DFT results

r²SCAN run on W3Mo5N8 (C2/m, #12), -2% uniaxial deformation along [001] (remark: doubtful: the cell may not be fully relaxed) finished: mean transverse strain = 0.435 %
PBEsol run on GeSi2 (P3m1, #156), -3% uniaxial deformation along [0001] finished: mean transverse strain = 0.571 %
PBEsol run on InGaScAlO6 (R3, #146), -0.5% uniaxial deformation along [0001] finished: mean transverse strain = 0.122 %
PBEsol run on CZTSe (I-42m, #121), -3% uniaxial deformation along [001] finished: mean transverse strain = 1.213 %
PBE run on NiAs-type SnCu (P63/mmc, #194), +1.5% uniaxial deformation along [0001] finished: mean transverse strain = -0.333 %
PBE run on Ga5N2P2As (R3m, #160), -1% uniaxial deformation along [0001] finished: mean transverse strain = 0.226 %
PBE run on rutile zinc difluoride, -1.5% uniaxial deformation along [001] finished: mean transverse strain = 0.635 %
rev-vdW-DF2 run on TaMoS3Se (P3m1, #156), +2% uniaxial deformation along [1-100] finished: mean transverse strain = -0.402 %
PBEsol run on GaAlNP (P3m1, #156), +1% uniaxial deformation along [0001] finished: mean transverse strain = -0.205 %
PBE+D3(BJ) run on Sn2S2SeTe (P3m1, #156), -1.5% uniaxial deformation along [0001] finished: mean transverse strain = 0.206 %
PBE+D3(BJ) run on VPt3Se8 (P-3m1, #164), +1% uniaxial deformation along [1-100] finished: mean transverse strain = -0.361 %
PBE run on Ge5Sn3 (P3m1, #156), -3.6% uniaxial deformation along [0001] finished: mean transverse strain = 0.660 %
PBEsol run on La2FeAlO6 (R-3), -3% uniaxial strain along [0001] finished: mean transverse strain = 0.906 %
PBE run on ilmenite-type MnNiO3 (R-3), +3% uniaxial strain along [1-100] (remark: not the ground state) finished: mean transverse strain = -0.938 %
rev-vdW-DF2 run on GeGa4Te7 (P-3m1, #164), -3% uniaxial deformation along [1-100] finished: mean transverse strain = 2.165 %
PBE run on Mg3Zn2O5 (R-3m, #166), +1.5% uniaxial deformation along [0001] finished: mean transverse strain = -0.304 %